Simulation summary

originally adsorbate-free amorphous HfO₂ following an uptake of 5.0 HBr per nm², periodic surface cell, 1.20 nm² in area
functional: r2SCAN+rVV10
remark: a rebuilt layer, which a real surface needn't reach; from a provisional projection; one patch of a glass that a learned potential made
mean ICOHP of the intact back bonds to Hf before the modification (surface O bonded to 1 H of the added atoms): -6.03 eV
mean ICOHP of the intact back bonds to Hf after the modification (surface O bonded to 1 H of the added atoms): -3.98 eV